Simulation summary

Within DFT-r2SCAN, titanium substituted for tungsten at the (114)[1-10] symmetrical tilt grain boundary in C11b-structured WSi2 (W substitutional site, 1.1 Å off the boundary plane, 1 solute/0.82 nm²) (remark: not checked against measurements) is found to have a segregation energy relative to a substitutional site in bulk WSi2 (negative = favorable segregation) of -0.23 eV.
An O atom (neighbours Ga at 1.84 Å (which has 4 O), Ga at 1.88 Å (4 O), In at 2.08 Å (5 O); 3.06 Å from the defect) at interstitial H (charge -1; as H on metal; nearest metals In at 1.7 Å, In at 2.0 Å, Ga at 3.2 Å, Ga at 3.5 Å and In at 3.5 Å) in amorphous In-Ga oxide (In:Ga = 1:1) was studied in HSE06 ΔSCF on r2SCAN geometries (remark: not checked against measurements; a learned potential made the glass; usually not the lowest form at this charge; includes a lasting rearrangement of the glass; without the cell's charged background, about 0.2 eV higher per unit of positive charge), where its O 1s core-level shift (CLS) from the mean O binding energy in the pristine film equals 0.59 eV.